First-principles data

CsS2V (Immm, no. 71), spin-unpolarized
functional: r²SCAN+rVV10
formation energy per atom: -1.34 eV per atom